## gamma TiAl, O_i
r2SCAN meta-GGA results
O binding energy (one added atom): 3.69 eV
change in cell volume induced by one extra oxygen atom: 5.5 Å3
change in total cell magnetisation on addition of one oxygen atom: 0.00 μB

## Co2FeO4 in #74, O_i
r2SCAN+U results
O binding energy (one added atom): -1.38 eV
change in cell volume induced by one extra oxygen atom: 8.4 Å3
change in total cell magnetisation on addition of one oxygen atom: 0.00 μB
magnitude of the relaxation volume of a single O interstitial: 8.36 Å3

## Zn3Te2Se in #9, O_i
r2SCAN+rVV10 results
O binding energy (one added atom): 0.43 eV
change in cell volume induced by one extra oxygen atom: 10.8 Å3
change in total cell magnetisation on addition of one oxygen atom: 0.00 μB

## Ge5Si11 in #1, O_i
r2SCAN meta-GGA results
remark: with the framework broken
O binding energy (one added atom): 2.96 eV